DFT results

| compound | symmetry | functional | result |
|---|---|---|---|
| SrAl₂S₄ | I422 | an estimate of Eu²⁺'s light (r2SCAN+U ΔSCF and a learned potential's force constants) | estimated Stokes shift of Eu²⁺ 0.12 eV; estimated width of Eu²⁺'s emission band at 300 K 134 meV |
| Hf₂Sb | C2/m | r2SCAN+rVV10 | energy of formation -0.43 eV per atom |